Computed values

In3GaAl3As7 [#44], neutral arsenic vacancy (site 5 of 7), 28-atom cell, from the pure elements
functional: PET-OMAD-S (machine-learned potential)
ΔEf: 2.5 eV